Calculated properties

formula & case & theory & remark & result \\
\hline
4H-SiC & O on the C site, C site with quasi-cubic stacking, spin magnetic moments of 1 μB in the +1 charge state and 0 μB in the 0 charge state, with the +1 state in a metastable atomic configuration & r2SCAN + one-dimensional multiphonon theory with HSE06 coupling & from an extrapolated curve; such values missed their lab check badly, and real capture can be far faster & direct multiphonon capture cross-section at 300 K (hole capture at charge 0) 6.4e-16 cm² \\
Ni-terminated δ-Ni2Si(100) with P substituted for one Si atom 0.6 Å below the surface & indexed with b < a < c & BEEF-vdW on rescaled rev-vdW-DF2 geometries & the same calculation in rev-vdW-DF2 missed its lab check on pure metals; the clean slab may be magnetic & substitution energy (P taken from gaseous PH3 minus 3/2 H2, Si returned to solid Si) -0.62 eV \\
gaseous SbH2 & name: antimony dihydride & binary-encounter-Bethe (BEB) theory on Hartree-Fock orbitals with an ωB97M-V threshold & not checked against measurements & electron-impact ionization rate coefficient (Maxwellian electrons, kT = 2 eV) 4.3e-16 m³/s; electron-impact ionization rate coefficient (Maxwellian electrons, kT = 3 eV) 2.7e-15 m³/s; electron-impact ionization rate coefficient (Maxwellian electrons, kT = 5 eV) 1.4e-14 m³/s; electron-impact ionization rate coefficient (Maxwellian electrons, kT = 10 eV) 5.7e-14 m³/s \\
(110) surface of molybdenum with a 2×1 superstructure of oxygen in threefold hollows at half-monolayer coverage & Ti atom (in Cl3Ti; bonded to 3 Cl, and to 2 O of the surface) of the adsorbed product of the step TiCl4 → TiCl3* + Cl*, adsorbed at an areal density of 0.89/nm² & r2SCAN ΔSCF on r2SCAN+rVV10 geometries & its lab check passed, but had no case like this; its calibration, in a metal, may not carry over; the product may have lower forms; less sure for a transition metal in a compound & core-level Ti 2p3/2 binding energy (from the Fermi level, calibrated to one measured line) 455.67 eV \\